{"formula": "film of SrPd₅(0001) (P6/mmm) on diiridium phosphide (100) (Fm3̄m)", "xc": "r2SCAN+rVV10", "work of separation [J m-2]": 4.05, "shortest distance across the interface [Å]": 2.63, "contact potential difference (CPD) [eV]": -0.216}